Ni4Pd, (110) slab, roughly 9 Å in thickness, a {100} face of the cubic parent, outermost palladium substituted with iron by HSE06 hybrid DFT (remark: doubtful: the run may have ended in a false, metastable or unconverged electronic or spin state) => work function 4.02 eV
monoclinic WNbTe4 (Cm, no. 8), 2D sheet, 2-layer-thick film by rev-vdW-DF2 => work function 5.19 eV